C4H24Cl2N8NiO8S4 (P-1) by MGGAC -> net magnetic moment 0.04 μB/atom
Mo2Co3 (R-3m) by MVS -> net magnetic moment 1.30 μB/atom
TaFe4Au (F-43m) by PBEsol -> net magnetic moment 1.03 μB/atom
Ta3Fe2Cu (P4/mmm) by r2SCAN -> net magnetic moment 0.36 μB/atom
VHg (P2_1/m), using the VAu cell parameters by mBEEF -> net magnetic moment 0.13 μB/atom
Sc3Fe2Ru6Ni (R-3m) by PBEsol (remark: doubtful) -> net magnetic moment 0.31 μB/atom
copper fluorosilicate (CuSiF6) (P-31c), using the CuGeF6 cell parameters by PBEsol -> net magnetic moment 0.12 μB/atom
MoCo3B2 (P6/mmm), using the NbCo3B2 cell parameters by r2SCAN (remark: doubtful) -> net magnetic moment 0.27 μB/atom
Heusler MnCo2Ge, +1.5% (001) biaxial strain by HSE06 -> net magnetic moment 1.54 μB/atom; vs experimental value: unstrained MnCo2Ge (Fm-3m): saturation moment per atom = 1.27 μB (low temperature compared to Tc, SQUID magnetometry)
Fe6Ga2N (P4/mmm), +2.4% (001) biaxial strain by PBEsol+SOC -> net magnetic moment 1.04 μB/atom
Co12PdRu3 (P-6m2) by PBEsol -> net magnetic moment 1.09 μB/atom
Mn2FeAl3 (P4/mmm), +1% (001) biaxial strain by r2SCAN -> net magnetic moment 0.00 μB/atom
TiAgCo2 (P4/mmm) by mBEEF (remark: doubtful: it relaxed to a cell whose proportions differ from the given one's by over 8%) -> net magnetic moment 0.41 μB/atom
CrPd3 (I4/mmm), -0.8% (001) biaxial strain by rMS-RPBEl -> net magnetic moment 0.80 μB/atom
Fe2Ru9Au (P4/mmm) by rMS-RPBEl -> net magnetic moment 0.09 μB/atom
LaRuCrSi2 (I-4m2) by r2SCAN -> net magnetic moment 0.47 μB/atom